SevenNet-0 (machine-learned potential) run on BaSnO2S (space group P4/mmm) finished: shear modulus (Hill average) = 53.44 GPa, Young's modulus (Hill average) = 136.2 GPa, elastic constant C11 = 178.6 GPa, elastic constant C12 = 104.2 GPa, elastic constant C13 = 36.32 GPa, elastic constant C33 = 199.1 GPa